| crystal | case | theory | remark | energy referenced to the AcBbA BcCaB stacking sequence [meV per unit cell] | interlayer spacing d (between the facing atomic planes) [angstrom] |
|---|---|---|---|---|---|
| bilayer of α-In2Se3-type Ga2Te3 (fourfold side down) on α-In2Se3-type Ga2Te3 (fourfold side up) in AcBbA AbBcA stacking | stacking listed bottom to top, anions in uppercase | r²SCAN+rVV10 | not checked against measurements; a layer's own planes slip at some shifts, so it may keep its form only by symmetry | 88.36 | 4.322 |